DFT results

RPBE//rev-vdW-DF2 gives NiCp(NO) adsorbed on Ni/Si-terminated NiSi(111) precovered with 2.6 H per nm² (1.16 nm² cell) (remark: the same calculation in rev-vdW-DF2 missed its lab check on clean surfaces) an adsorption energy (negative if bound) of -0.52 eV and a change in adsorption energy from the clean surface (positive if weaker) of 0.81 eV.